Computed values

formula & symmetry & system & theory & remark & result \\
\hline
clean Cu(111) slab & - & etch step CHF3(g) → CHF2 (on 1 Cu) + F (on 3 Cu) (CHF3 breaking its C-F bond), periodic surface cell, 0.88 nm² in area & r2SCAN+rVV10 & - & ZPE(TS) − ZPE(adsorbed state) -0.12 eV; ZPE correction to ETS (referenced to separated reactants) -0.12 eV; zero-point correction to the adsorption energy before reaction 0 eV; ΔE_ZPE for the reaction, from isolated reactants to product -0.08 eV \\
amorphous InGaZnO4 with a low mass density of 5.53 g cm⁻³ & - & Zn atom (bonded to 4 O at 1.85 to 2.12 Å), quenched sample no. 4, free of defects & HSE06 on r2SCAN geometries & such values missed their lab check; a learned potential made the glass & nuclear quadrupole coupling constant C_Q of ⁶⁷Zn 29.9 MHz \\
a-SiO2 (4.1 OH/nm²) & - & reaction O-[C3H9Si]* + AlMe3 → O-AlMe2* + [C3H9Si]Me (AlMe3 = trimethylaluminium) at a full inhibitor layer of (dimethylamino)trimethylsilane (bound by SiMe3(NMe2) + H* → SiC3H9* + C2H7N; 2.8 per nm²), less one molecule per cell,, 1.45 nm² of surface per supercell & r2SCAN+rVV10 & not checked against measurements; one patch of a glass that a learned potential made; the slab has a lower form & ETS − E(separated reactants) 1.11 eV; ETS − EIS, with the adsorbed state as initial state (IS) 2.07 eV; adsorbed-product state energy with respect to the isolated reactants -1.29 eV; reaction energy including product desorption, relative to the separated reactants -0.93 eV \\
GeCl4 on hydroxylated monoclinic HfO2(-111) with 2.3 terminal and 2.3 bridging OH per nm² & - & adsorbed without dissociation, 0.76/nm² & r2SCAN+rVV10 & at best metastable, as a reacted form is lower in r2SCAN+rVV10 & d_min(Cl_ads-Hf_surf) 2.54 Å; d_min(Ge_ads-O_surf) 1.91 Å; closest H···Cl hydrogen-bonding contact, surface O-H as donor 2.06 Å; largest-magnitude change in Ge-Cl bond length on adsorption (signed) 0.302 Å \\
Si & Fd-3m & interstitial B at the Frank partial of interstitial type, Burgers vector 1/3⟨111⟩, line along ⟨110⟩, fault plane (111), core structure: 5/7 ring, with every atom fourfold, one defect per 15.4 Å of line & DFT (r2SCAN) & this method missed its lab check & dislocation binding energy for a Fermi level 0.16 eV above the valence band maximum, positive if attractive 1.91 eV; dislocation binding energy for a Fermi level 0.42 eV above the valence band maximum, positive if attractive 2.31 eV \\
bare Ru(0001) & - & dichlorobis(cyclopentadienyl)hafnium adsorbed on a full inhibitor layer of (dimethylamino)trimethylsilane (bound by SiMe3(NMe2) → SiC5H14N* + ½ H2; 1.9 per nm²), less one molecule per cell,, 1.57 nm² cell & transition-state theory on r2SCAN+rVV10 & not checked against measurements; with estimated vibrations & Arrhenius activation energy of molecular desorption at 250 °C 1.91 eV; log10(A_des / s⁻¹) for molecular desorption at 250 °C 19.2; log10 of the rate coefficient for molecular desorption in s⁻¹ at 150 °C -3.6; log10 of the rate coefficient for molecular desorption in s⁻¹ at 250 °C 0.8; log10 of the rate coefficient for molecular desorption in s⁻¹ at 350 °C 3.7 \\
Mo(110) (clean surface) & - & reaction HfCp(OMe)3 → C8H13HfO3* + H* (by C-H scission; HfCp(OMe)3 = (cyclopentadienyl)trimethoxohafnium), 1.12 nm² of surface per supercell & r2SCAN+rVV10 & this method missed its lab check on barriers & ETS − EIS, with the adsorbed state as initial state (IS) 0.44 eV; ETS − E(separated reactants) -2.90 eV \\